Calculated properties

[transition-state theory on HSE06-D3(BJ)//r2SCAN+rVV10] OH-terminated SiO2(101) (α-cristobalite, single silanols, 4.9 OH nm⁻²), etch step (*O)3TiF + HF(g) + H2O(g) → (*O)2TiF2···*OH + H2O(g) (HF adding across the Ti-O back bond, with H2O as the proton's relay; Ti in place of the reacting Si atom), simulation cell of 1.63 nm² (remark: r2SCAN+rVV10 missed its lab check on barriers; a lower adsorbed state, with the proton already passed, may exist; the products lie above the transition state): decadic logarithm of the barrier-crossing rate constant in s⁻¹ from the adsorbed state at 25 °C = 8.3, decadic logarithm of the barrier-crossing rate constant in s⁻¹ from the adsorbed state at 250 °C = 10.1, decadic logarithm of the barrier-crossing rate constant in s⁻¹ from the adsorbed state at 600 °C = 11.0
[transition-state theory on HSE06-D3(BJ)//r2SCAN+rVV10] Si(110) with all other surface sites terminated by H, reaction GeH3SiH3(g) → GeH2SiH3* + H* (dissociative adsorption) at two bonded surface atoms (bare Si and bare Si), in-plane supercell area of 1.25 nm² (remark: r2SCAN+rVV10 missed its lab check on barriers): decadic logarithm of the unimolecular rate constant (s⁻¹) for reaction of the adsorbed complex at 800 °C = 10.8, decadic logarithm of the unimolecular rate constant (s⁻¹) for reaction of the adsorbed complex at 1000 °C = 11.1
[transition-state theory on ωB97M-V//r2SCAN+rVV10] otherwise H-saturated Si(001)(2×1), reaction SiH3CH3(g) → SiH2CH3* + H* (dissociative adsorption; SiH2CH3 goes to the Ge atom and H to the Si atom) at the two atoms of one dimer (bare Si and bare Ge), A = 2.36 nm² per surface cell (remark: r2SCAN+rVV10 missed its lab check on barriers): log k (base 10, s⁻¹) referenced to the adsorbed state, T = 800 °C = 9.8, log k (base 10, s⁻¹) referenced to the adsorbed state, T = 1000 °C = 10.1